Simulation summary

EAM (force field) run on TiW₄ [I4/m] finished: K0 = 246 GPa
PET-OMat-S (machine-learned potential) run on YTiB4 [Pmmm], 1 + 1 superlattice finished: K0 = 186 GPa
PET-OMat-S (machine-learned potential) run on Mg₆TeS₅ [P31m] finished: K0 = 50 GPa
PBEsol run on LiCo₂GaSe₄ [I4̄2m] finished: K0 = 54 GPa
PBEsol run on D1a MoNi₄ finished: K0 = 252 GPa
PBEsol run on Ca₂WS₅ [C2] finished: K0 = 30 GPa
PBEsol run on CaOBr [C2/m] finished: K0 = 14 GPa
PET-MAD-S 1.6 (machine-learned potential) run on TaVGe₂Si₂ [Amm2] finished: K0 = 152 GPa